Simulation summary

formula; symmetry; system; functional; remark; result
Co3Pt3Ni; R3m; -; EAM (force field); -; bulk modulus B0 208 GPa
Ni2MgSb; Fm-3m, No. 225; Ag on the Ni site (AgNi), 1 in every 16 substituted; rVV10; doubtful: it includes the strain energy of another functional's geometry; substitutional energy 0.9 eV